{"compound": "SrMg2InSn", "space_group": "I4mm", "system": "Na substitutional on Sr (Na_Sr), substitution level 1/9", "method": "r2SCAN+SOC", "remark": "doubtful: it includes the strain energy of another functional's geometry", "substitution energy [eV]": 1.43}
{"compound": "Hf3Si2", "space_group": "P4/mbm", "system": "Pt substitutional on Hf (Pt_Hf) (4-fold site), substitution level 1/24", "method": "SevenNet-0 (machine-learned potential)", "substitution energy [eV]": 0.20}
{"compound": "Ca2RuIr3Si4", "space_group": "P-4m2", "system": "Pd substituting for Ru, 1 in 4", "method": "PET-OMat-S (machine-learned potential)", "substitution energy [eV]": -0.38}
{"compound": "FeCo3B4", "space_group": "Pm", "system": "Cu substitutional on Co (Cu_Co) (site 1 of 3), substitution level 1/12", "method": "DFT-PBEsol", "substitution energy [eV]": 1.09}
{"compound": "zinc metagermanate ilmenite", "system": "Ni substitutional on Ge (Ni_Ge), substitution level 1/8", "method": "DFT (LDA)", "remark": "doubtful: it includes the strain energy of another functional's geometry", "substitution energy [eV]": 3.13}
{"compound": "Al2C", "space_group": "P63/mmc", "system": "Hg substitutional on Al (Hg_Al), substitution level 1/36", "method": "DFT-HSE06", "substitution energy [eV]": 2.64}
{"compound": "LiBaP", "space_group": "P-6m2", "system": "Sr substitutional on Ba (Sr_Ba), substitution level 1/8", "method": "DFT-PBEsol", "substitution energy [eV]": 0.05}
{"compound": "V2GaC", "space_group": "P63/mmc", "system": "Pb substituting for Ga, 1 in 8", "method": "DFT-HSE06", "substitution energy [eV]": 1.82}
{"compound": "thortveitite-type scandium pyrogermanate", "space_group": "C2/m", "system": "Si substitutional on Ge (Si_Ge), substitution level 1/6", "method": "r2SCAN+D3(BJ)-ATM", "substitution energy [eV]": -3.68}
{"compound": "AlB2-type yttrium disilicide", "system": "Ru substitutional on Si (Ru_Si), substitution level 1/16", "method": "DFT-r2SCAN", "substitution energy [eV]": -2.28}
{"compound": "hexagonal GST-147", "system": "Si substitutional on Sb (Si_Sb) (site 1 of 2), substitution level 1/16", "method": "r2SCAN+rVV10", "substitution energy [eV]": 0.78}
{"compound": "ordered Sn0.2Ge0.6Si0.2", "space_group": "Cm", "system": "P substitutional on Ge (P_Ge) (site 1 of 6), substitution level 1/18", "method": "DFT (LDA)", "remark": "doubtful: it includes the strain energy of another functional's geometry", "substitution energy [eV]": 0.38}
{"compound": "4H-silicon carbide", "space_group": "P63mc", "system": "As substitutional on C (As_C) (site 2 of 2), substitution level 1/36", "method": "MS1", "remark": "doubtful: it includes the strain energy of another functional's geometry", "substitution energy [eV]": 4.49}
{"compound": "CaRu2P2", "space_group": "I4/mmm", "system": "K substituting for Ca, 1 in 5", "method": "DFT-r2SCAN", "substitution energy [eV]": 1.97}
{"compound": "Pd5Sn", "space_group": "C2/m", "system": "In substitutional on Pd (In_Pd) (site 3 of 3), substitution level 1/30", "method": "MACE-MPA-0 (machine-learned potential)", "substitution energy [eV]": -0.60}
{"compound": "Pb5SnTe6", "space_group": "P-3m1", "system": "Bi substitutional on Pb (Bi_Pb) (site 1 of 3), substitution level 1/15", "method": "BEEF-vdW", "remark": "doubtful: it includes the strain energy of another functional's geometry", "substitution energy [eV]": 1.00}
{"compound": "Y2RhSi2", "space_group": "C2/m", "system": "Pt substitutional on Rh (Pt_Rh), substitution level 1/6", "method": "DFT-PBEsol", "substitution energy [eV]": -0.29}
{"compound": "magnesium germanide", "space_group": "P4/nmm", "system": "Cd substitutional on Mg (Cd_Mg) (12-fold site), substitution level 1/16", "method": "r2SCAN+SOC", "substitution energy [eV]": 0.45}
{"compound": "ordered CuGa0.75Al0.25O2", "space_group": "P2/m", "system": "Ag substitutional on Cu (Ag_Cu) (site 1 of 2), substitution level 1/8", "method": "N12", "remark": "doubtful: it includes the strain energy of another functional's geometry", "substitution energy [eV]": 0.62}
{"compound": "powellite (calcium molybdate)", "system": "Er substitutional on Ca (Er_Ca), substitution level 1/4", "method": "DFT-PBEsol", "substitution energy [eV]": -0.32}
{"compound": "Nb2PdSi2", "space_group": "P4/mbm", "system": "Ti substitutional on Nb (Ti_Nb), substitution level 1/12", "method": "rev-vdW-DF2", "remark": "doubtful: it includes the strain energy of another functional's geometry", "substitution energy [eV]": -0.56}
{"compound": "H4MnAs3NS6", "space_group": "R3", "system": "O substituting for N, 1 in 4", "method": "DFT-HSE06", "remark": "doubtful: it includes the strain energy of another functional's geometry", "substitution energy [eV]": 2.72}
{"compound": "In4GaAlSb6", "space_group": "C2", "system": "Si substitutional on In (Si_In) (site 2 of 4), substitution level 1/12", "method": "r2SCAN+rVV10+SOC", "remark": "doubtful: it includes the strain energy of another functional's geometry", "substitution energy [eV]": 1.08}
{"compound": "selenium monosulfide", "space_group": "P212121", "system": "Sb substitutional on S (Sb_S) (site 2 of 2), substitution level 1/16", "method": "DFT (LDA)", "remark": "doubtful: it includes the strain energy of another functional's geometry", "substitution energy [eV]": 0.58}